First-principles data

Calculations on Cu<sub>2</sub>ZnGaS<sub>4</sub> (space group I-42m) with r2SCAN yield an abs(C<sub>Q</sub>) for Zn of 1.81 MHz, a highest zero-field quadrupole resonance frequency of the Zn nuclei of 0.544 MHz, a V<sub>zz</sub> at the Ga nucleus of -0.32 ×10²¹ V/m², an asymmetry parameter of the electric field gradient at Ga of 0.00, an abs(C<sub>Q</sub>) for Ga of 1.31 MHz and a highest zero-field quadrupole resonance frequency of the Ga nuclei of 0.654 MHz.